Simulation summary

We ran optB88-vdW on CB4Cl6O (R3m) (at 1 GPa) and found that its calculated minimum vertical band gap is 4.104 eV. When C30H18 (C2/c) is calculated with HSE06+D3, the calculated minimum vertical band gap is 1.842 eV. When NaBiHf2O6 (C2/m) is calculated with HSE06, the calculated minimum vertical band gap is 4.400 eV and the directionally averaged hole effective mass (harmonic mean) is 1.708 m_e. We ran DD-RSH-CAM on CsKI2O6 (Pm) and found that its calculated minimum vertical band gap is 5.753 eV.